When TaBr5 (space group Pnma) is calculated with rev-vdW-DF2, the ΔE(C2/m − this structure) is 0.000 eV atom⁻¹.